Crystal, Symmetry, Case, Functional, Remark, Result, measured
Mg2Sc2Pd3Pt9, "I4/mmm, tetragonal", -, r2SCAN+SOC, -, mean density of states in a window of roughly ±0.4 eV centred on E_F 0.767 states/eV per atom, -
Pd2Al (001), "I4/mmm, tetragonal", film thickness 14.8 Å, HISS, doubtful, mean density of states in a window of roughly ±0.2 eV centred on E_F 0.345 states/eV per atom, -
Ti5Ru (110), "P4/mmm, tetragonal", film thickness 6.4 Å, DFT-PBEsol, -, WF 4.3 eV, -
TiNbAl4, "Pm, monoclinic", -, MS-PBEl, -, mean density of states in a window of roughly ±0.4 eV centred on E_F 0.418 states/eV per atom, -
TiVCSi, Pmm2, "neutral C vacancy, 32-atom cell", hybrid DFT (HSE06), -, mean density of states in a window of roughly ±0.4 eV centred on E_F 0.457 states/eV per atom, -
Mn6Al11Tl, "C2/m, monoclinic", closely spaced impurity pair, HSE03, not the ground state, mean density of states in a window of roughly ±0.4 eV centred on E_F 0.429 states/eV per atom; spin polarization ratio near the Fermi energy -25.25 %; net spin magnetization integrated over the cell 38.48 μB; largest on-site spin moment 3.720 μB, -
Mg2HfIn, "P4/mmm, tetragonal", -, hybrid DFT (HSE06), -, mean density of states in a window of roughly ±0.4 eV centred on E_F 0.363 states/eV per atom, -
half-Heusler MgPdSb (110), -, film thickness 15.5 Å, r2SCAN+SOC, -, WF 4.4 eV, -
antifluorite Mg2Pb, -, -, DFT (r2SCAN), -, a 6.820 Å, "a = 6.836 Å (antifluorite, 298 K)"
Cd3Zn2Se2Te3, "Cm, monoclinic", "In substituting for Cd (next to 4 Se), 1 out of 9", DFT-PBEsol, doubtful, ΔE_sub 0.8 eV, -
HfTiPt2Se8, "C2, monoclinic", "2D sheet, 2 monolayers", r2SCAN+D3(BJ), "doubtful: the cells may differ in a second way, such as a distortion that only some of them made, so their differences needn't come from the stated change", IP 5.7 eV, -
CdHg3Se2Te2, R3m, -, DFT-PBEsol, -, cell volume per atom 31 A^3/atom, -